LaAsS3 [P21/m] by r²SCAN + spin-orbit coupling -> r2SCAN gap with the coupling 1.82 eV
FeNiAu2 [P4mm] by r2SCAN meta-GGA -> states at Fermi level with spin-orbit coupling 0.45 per eV per atom
KIn2GaBr4 (potassium indium gallium bromide) [P2/m] by r²SCAN+rVV10 -> mean Bader basin volume (K) 21.0 Å³, mean Bader basin volume (In) 31.6 Å³, mean Bader basin volume (Ga) 25.3 Å³, mean Bader basin volume (Br) 40.3 Å³
C12H6O2Br4 [C2] by r²SCAN+rVV10 -> mean Bader charge (C) 0.09 e, mean Bader charge (H) 0.26 e, mean Bader charge (O) -1.19 e, mean Bader charge (Br) -0.06 e